Computed values

* rutile SnO2 (P42/mnm), Zn on Sn's site, charge -1, spin 1/2, about Cs symmetry, nucleus: Zn with 6 O at 2.01 to 2.28 Å, part of the defect, 2.28 Å from the atom with the most spin: PBEsol on HSE06 geometries quadrupole coupling eQVzz/h of ⁶⁷Zn 8.60 MHz, net spin on the atom (in its Voronoi cell) -0.004 electrons
* monoclinic InGaZnO4 (P2/m), vanadium substitutional on Ga, Ga and Zn ordered in rows, charge 0, spin 1, about Cs symmetry, nucleus: Zn with 4 O at 1.98 to 2.00 Å, 3.18 Å from the atom with the most spin, mean of 2 alike: HSE06 quadrupole coupling eQVzz/h of ⁶⁷Zn -5.47 MHz, field-gradient asymmetry η 0.26, net spin on the atom (in its Voronoi cell) 0.003 electrons, net s spin on the atom (in its PAW sphere) 0.002 electrons
* wurtzite ZnO (P63mc), Rh on Zn's site, charge 0, spin 3/2, about C3v symmetry, nucleus: Zn with 4 O at 1.96 to 1.98 Å, 3.27 Å from the atom with the most spin, mean of 6 alike: HSE06 quadrupole coupling eQVzz/h of ⁶⁷Zn -2.85 MHz, field-gradient asymmetry η 0.10, net spin on the atom (in its Voronoi cell) 0.005 electrons, net s spin on the atom (in its PAW sphere) -0.001 electrons, net d spin on the atom (in its PAW sphere) 0.003 electrons
* corundum (Al2O3), Zn_Al-H_i complex, charge +2, spin 1, about C1 symmetry, nucleus: Zn with 3 O at 1.86 to 1.89 Å, part of the defect, 3.12 Å from the atom with the most spin: r²SCAN on HSE06 geometries quadrupole coupling eQVzz/h of ⁶⁷Zn 45.9 MHz, net spin on the atom (in its Voronoi cell) 0.001 electrons